DFT results

Crystal & Case & Functional & Remark & Shortest Mg–O bond [angstrom] & Longest Mg-O bond distance [angstrom] \\
\hline
bare MgO(100) & surface Mg atom (bonded to 5 O; 2.2 Å below the adsorbate-free surface's top heavy atom) beside intact adsorbed TiCl4, coverage 0.71 per nm² & r2SCAN+rVV10 & a bond of the surface opens & 2.03 & 2.07 \\